LiIn3AlGeSb3 [Pmn21] by r2SCAN meta-GGA → calculated direct gap Eg^dir 0.49 eV